Computed values

Q: What does PBEsol give for the band of the Si-O stretch of OH bonded to Si (the higher in wavenumber of 2 such; one mode per cell) at the reacting site before the step O-Hf(C5H5)(NMe2)2* → O-HfH(C5H5)(NMe2)* + MeN=CH2 (earlier: HfCp(NMe2)3 binds at O-H and loses NMe2 as HNMe2) on α-cristobalite SiO2(101) with 4.9 single silanols per nm² (1.6 nm² cell)?
A: The mean bond distance of the stretching bonds is 1.612 Å.

Q: What does HSE06-D3(BJ) give for the band of the antisymmetric Si-N stretch of NH bonded to two Si (mixed with the bend of OH bonded to Si; one mode per cell) at the reacting site after the step O-H* + HfCl4 → O-HfCl3* + HCl on (0001)-oriented β-Si3N4 with 6.0 OH and 6.0 NH surface species per nm² (in-plane cell area of 1.5 nm²) (remark: the product may have lower forms)?
A: The mean bond distance of the stretching bonds is 1.698 Å.

Task: estimate the rev-vdW-DF2 result for the band of the B-H stretch of BH3 bonded to Si (the higher in wavenumber of 2 such; one mode per cell) at the reacting site after the step B2H6(g) → BH3* + BH3(g) (at two neighbouring top atoms (bare Si and bare Si)) on otherwise H-covered Si(111) (1.2 nm² cell) (remark: the product may have lower forms).
Answer: mean bond distance of the stretching bonds 1.217 Å